According to TPSS, NiAs-type MgTe (P63/mmc) (+3% biaxial strain in the (0001) plane) has an orientationally averaged effective hole mass (harmonic average) of 0.283 m₀, a total energy per atom referenced to zero strain of 14.33 meV/atom and an average in-plane stress (σ<sub>xx</sub> + σ<sub>yy</sub>)/2 (tensile > 0) of 2.754 GPa.
According to HSE06+D3, TiSn<sub>3</sub>SSe<sub>7</sub> (P3m1) has a calculated band gap of 0.77 eV.